AgSbSe2 [P4/mmm]
functional: PET-OMat-S (machine-learned potential)
heat of formation: -0.11 eV per atom
lab value: AgSbSe2 (Fm-3m): formation enthalpy = -91 kJ/mol, or -0.236 eV/atom (298 K, EMF)

CoCuGeSi [#6]
functional: r²SCAN
remark: doubtful: it includes the strain energy of another functional's geometry
heat of formation: -0.07 eV per atom

AgCrMnO4 [Cmcm]
functional: PBE+U
heat of formation: -1.53 eV per atom

bismuth(I) iodide (BiI) [#221]
functional: PBE
remark: doubtful: it includes the strain energy of another functional's geometry
heat of formation: 0.18 eV per atom
lab value: BiI (C2/m): formation enthalpy = -13.33 kcal/mol, or -0.289 eV/atom (298 K)

Ti-Mo-Al compound TiMoAl4 [#22]
functional: PET-OMat-S (machine-learned potential)
heat of formation: -0.20 eV per atom

zirconium tin sulfide ZrSn3S8 [#164]
functional: LDA
remark: doubtful: it includes the strain energy of another functional's geometry
heat of formation: -0.78 eV per atom

rubidium strontium barium bromide Rb2SrBaBr6 [#14]
functional: PBE+D3(BJ)
remark: doubtful: it includes the strain energy of another functional's geometry
heat of formation: -2.24 eV per atom

scandium gallium aluminum oxide ScGa2AlO6 [#8]
functional: MACE-MPA-0 (machine-learned potential)
heat of formation: -2.70 eV per atom

NbSSe [R3m]
functional: PET-MAD-S 1.6 (machine-learned potential)
remark: doubtful: it includes the strain energy of another functional's geometry
heat of formation: -1.09 eV per atom

HfTiWC [P-6m2]
functional: LAK
remark: doubtful: it includes the strain energy of another functional's geometry
heat of formation: -0.21 eV per atom

Cu6GaSn [Pmm2]
functional: PBEsol
heat of formation: -0.06 eV per atom

Zn-Pt-In compound ZnPt2In3 [#160]
functional: PBE
heat of formation: -0.42 eV per atom

titanium bismuth iron oxide TiBiFe2O6 [#146]
functional: LAK
remark: doubtful: it includes the strain energy of another functional's geometry
heat of formation: -2.05 eV per atom

Ba-Ag compound BaAg5 [#191]
functional: PBE
heat of formation: -0.09 eV per atom

Be-Gd-Pd compound Be15Gd6Pd8 [#225]
functional: PBE+U
heat of formation: -0.33 eV per atom

NiRhAsBi [P3m1]
functional: PET-OMat-S (machine-learned potential)
heat of formation: -0.13 eV per atom

B2NP [#115]
functional: PBEsol
heat of formation: -0.38 eV per atom

Rh-Pt-Ni-Al compound Rh3PtNi2Al6 [#99]
functional: AM05
heat of formation: -0.91 eV per atom

GeO8Si2Zr [#156]
functional: revTPSS
remark: doubtful: it includes the strain energy of another functional's geometry
heat of formation: -2.57 eV per atom

CaV4O7 [C2/c]
functional: PBE+U
heat of formation: -2.58 eV per atom

niobium molybdenum platinum sulfide NbMo2PtS8 [#187]
functional: PBE+D3(BJ)
heat of formation: -0.74 eV per atom

Cd2Mg2S3Se [#156]
functional: PBEsol
heat of formation: -0.97 eV per atom

La2TiGaO6 [P4/mmm]
functional: LDA
heat of formation: -3.34 eV per atom

CaFeOS [#36]
functional: MS2
remark: doubtful: it includes the strain energy of another functional's geometry
heat of formation: -1.76 eV per atom